* low-density amorphous InGaZnO4 (5.53 g/cm³), O atom (bonded to 2 Ga and 1 Zn; 3.12 Å from the defect) at an O vacancy (charge 0; the missing O was bonded to 1 In and 2 Ga; nearest metals Ga at 1.6 Å, In at 1.7 Å, Ga at 2.5 Å, Zn at 3.0 Å and Ga at 3.5 Å): r²SCAN (remark: not checked against measurements; a learned potential made the glass; with the core hole its sign may differ) initial-state O 1s binding-energy shift (relative to its element's mean in the defect-free film) 0.26 eV, initial-state O 1s binding-energy shift (relative to the same atom without the defect) 0.09 eV